Calculated properties

In4PAs2Sb (P-42m, #111), neutral antimony-on-phosphorus antisite defect, supercell size: 32 atoms | PBE0-1/3 | calculated largest energy gap near the Fermi level: 1.402 eV | calculated energy gap between occupied and unoccupied states: 1.402 eV
YZr2N3 (I4/mmm, #139), oxygen atom occupying a nitrogen lattice site (next to 1 Y and 5 Zr), site fraction 1/15 | DFT-HSE06 | N(E) within ~0.4 eV of EF: 0.204 states/eV per atom
Sc4RhPd2Au (R-3m, #166) | DFT-r2SCAN | ΔEf: -0.9 eV/atom
TaMoWAl (I4/mmm, #139) | MACE-MPA-0 (machine-learned potential) | incompressibility: 180 GPa
Sn3Ge7Si2 (C2, #5), neutral germanium vacancy (site 4 of 6), 36-atom cell, chemical potentials of the pure elements | PET-OMAD-S (machine-learned potential) | ΔEf: 0.8 eV
Ba3LaS4 (P2/c), (010) surface, 8.7 Å film | DFT-HSE06 | electron work function: 1.5 eV
HgZn3Se4 (11-20) (P3m1, #156), thickness t = 8.1 Å | HISS | electron affinity (EA): 3.8 eV
Pd8SbSe2 (100) (C2/m, #12), thickness t = 13.9 Å | r2SCAN+SOC | electron work function: 4.8 eV